First-principles data

- La4Ag2O (I4/mmm), neutral La vacancy (next to 1 Ag and 1 O), 35-atom cell: r2SCAN meta-GGA density of states within about 0.4 eV of the Fermi level 0.857 states/eV per atom
- RuCo4Cu9 (P-6m2): MACE-MPA-0 (machine-learned potential) elastic constant C44 46.95 GPa, Poisson's ratio (Hill average) 0.341
- GaInLaCa (F4̄3m), (1 1 0)-oriented surface, d_slab = 8.0 Å: vdW-DF density of states within about 0.2 eV of the Fermi level 0.756 states/eV per atom
- CuRh₃ (P6̄m2), neutral antisite Rh on the Cu sublattice, 36-site supercell, μ_Cu at the Cu-rich limit: r2SCAN+SOC (remark: doubtful: it includes the strain energy of another functional's geometry) formation energy -0.05 eV